Simulation summary

We ran DFT-PBEsol on Si$_{11}$C [P3m1, #156] and found that its density of states within about 0.4 eV of the Fermi energy is 0.092 states/eV per atom.
We ran r2SCAN+rVV10 on a TiRuCoAl(110) slab [F-43m, #216] (4.2 Å thick film) (remark: doubtful: the k-mesh, or the interpolation on it, may be too coarse) and found that its density of states within about 0.2 eV of the Fermi energy is 0.691 states/eV per atom.
When Sc$_3$FeC$_4$ [Immm, #71] is calculated with DFT (r2SCAN), the density of states within about 0.2 eV of the Fermi energy is 0.309 states/eV per atom, the spin polarisation of the electronic states near the Fermi level is -23.90 % and the maximum spin magnetic moment on a single atom is 1.921 μB.
When La$_2$PdAs [Cmcm, #63] is calculated with DFT-PBEsol, the density of states within about 0.2 eV of the Fermi energy is 0.629 states/eV per atom.